{"compound": "Sr2Zn2As3", "space_group": "C2/m", "method": "HSE06", "Nv*K* for holes (HSE06)": 4.5, "smallest eigenvalue of the HSE06 hole effective mass tensor [m_e]": 0.19, "HSE06 hole effective mass along the heaviest direction [m_e]": 5.39, "minimum vertical separation between the two highest valence bands near the VBM (HSE06) [eV]": 0.41, "assured p-type complexity factor at the HSE06 level": 4.5, "assured HSE06 hole DOS effective mass [m_e]": 1.16}
{"compound": "Zr3AlC4", "space_group": "Pm-3m", "method": "r2SCAN", "modulus of elasticity in shear [GPa]": 136, "Young's modulus [GPa]": 336}
{"compound": "AcIr3Zn2(20-21) slab", "space_group": "P6/mmm", "method": "r2SCAN", "specific surface energy [J/m^2]": 1.65}
{"compound": "Bi3ScS6", "space_group": "Pnnm", "method": "HSE06", "theoretical minimum direct band gap [eV]": 2.38, "volumetric mass density [g/cc]": 5.66, "decomposition energy ΔEd (compound minus competing phases) [meV/atom]": 16}
{"compound": "Cu2TeSe2(0 0 1) slab", "space_group": "C2/m", "method": "PBEsol", "remark": "perhaps lowered by a distortion", "specific surface energy [J/m^2]": 0.05}
{"compound": "Pb4ZrTi3O12", "space_group": "I4mm", "method": "r2SCANh", "static dielectric constant κ": 67.0, "measured": "PbZr0.25Ti0.75O3 (alloy, tetragonal perovskite, P4mm): static permittivity = 300 (at 1 kHz, sputtered film on Pt/Ti/Si)"}
{"compound": "Cu2ZnSiSe4", "space_group": "I-42m", "method": "r2SCAN", "volumetric mass density [g/cc]": 5.27, "decomposition energy ΔEd (compound minus competing phases) [meV/atom]": 6, "cohesive energy of the solid [eV/atom]": 3.49, "measured": "Cu2ZnSiSe4 (orthorhombic, Pmn21): density = 5.22 g/cm³ (experimental density)"}
{"compound": "Sr2Y2O5", "space_group": "Pbam", "method": "r2SCAN", "bulk modulus B0 [GPa]": 88}